{"formula": "Y6Bi3TeSe2", "sg": "C2/m, No. 12", "xc": "PET-OMat-S (machine-learned potential)", "ΔHf [eV atom⁻¹]": -1.2}
{"formula": "In3Ga2As4Sb", "sg": "R3m", "xc": "DFT (r2SCAN)", "ΔHf [eV atom⁻¹]": -0.3}
{"formula": "Ti2WGe2", "sg": "P4/mbm, No. 127", "xc": "DFT (PBEsol)", "ΔHf [eV atom⁻¹]": -0.6}
{"formula": "Co4PdAl5", "sg": "P4/mmm, No. 123", "xc": "DFT (PBEsol)", "ΔHf [eV atom⁻¹]": -0.7}